## InAl2N3 [Cm, #8], neutral V_Al (site 2 of 4), 36-atom simulation cell, with respect to the elemental phases
SevenNet-0 (machine-learned potential) results
defect formation enthalpy ΔHf: 9.12 eV

## TaPO5 [C2/c, #15]
PBE0@PBE results
calculated largest spacing between adjacent energy levels near the Fermi level: 6.275 eV
calculated HOMO-LUMO energy gap ΔEHL: 6.275 eV